| crystal | space group | system | theory | computed band gap [eV] | measured |
|---|---|---|---|---|---|
| aluminum(III) oxide (Al2O3) | R3m, No. 160 | (11-20) surface, 4.5 Å thick layer | PBEsol | 2.9 | bulk Al2O3 (sapphire, R-3c): band gap = 9.0 eV (300 K) |